DFT results

compound, symmetry, method, remark, "lattice thermal conductivity anisotropy ratio κ_max/κ_min at 300 K (BTE, HSE06)", "lattice thermal conductivity along the least conductive direction at 300 K (BTE, HSE06) [W/(m K)]", directionally averaged HSE06 κL at 300 K [W/(m K)]
HfVO4, C2/m, Boltzmann equation in the hybrid HSE06, without scattering by spins, 1.90, 5.10, 7.3
copper(II) iodate (Cu(IO3)2), P2_1, Boltzmann equation in the hybrid HSE06, without scattering by spins, 1.87, 0.95, 1.28